First-principles data

r2SCAN predicts that ZrAu2Hg(211) [Fm-3m] has a surface energy σ of 1.21 J/m².

r2SCAN gives ordered Na0.5Li0.5Cl [R-3m] an electronic contribution to the dielectric constant from r2SCAN of 2.60.

r2SCAN predicts that Y10Mg11In12O44 [P-1] has a magnetic moment of 0.00 μB per atom.

r2SCAN+D4 gives ThTeIF [P21/m] an atomic volume of 31.2 Å3/atom.

r2SCAN gives Gd2Pt8P [Amm2] a heat of formation of -0.95 eV/atom.

r2SCAN gives Zr2ReOs(311) [Fm-3m] a surface energy σ of 2.47 J/m².

RPBE predicts that Pt/Ru(0001) at −1% strain, 65 °C, 10000 Pa has a lowest second-layer exchange energy of 0.97 eV and a barrier for the reaction of atomic oxygen with atomic hydrogen of 0.72 eV.

r2SCAN gives CuAl2-type Zr2Ni(101) (spin polarization neglected) a surface energy σ of 1.86 J/m².